Computed values

We ran r2SCAN+rVV10 on the ligand transfer O* + NbF5 → O-NbF4* + F*, which hands F to a top Ti atom (originally bonded to 5 O) on bare anatase TiO2(101) (1.55 nm² cell) and found that its r(F-Ti) at the TS, bond formed is 1.89 Å, its r(Nb-O) at the TS, bond formed is 1.84 Å, its r(Nb-F) at the TS, bond broken is 2.47 Å and its lower bound on the imaginary frequency of the transition state is 79 cm-1.